Computed values

[r2SCAN+rVV10 with HSE06 band edges] α-vanadium pentoxide [Pmmn, no. 59], vanadium self-interstitial (remark: further charges may be stable): full width at half maximum of the emission band at 300 K for electron capture at charge +4 = 0.45 eV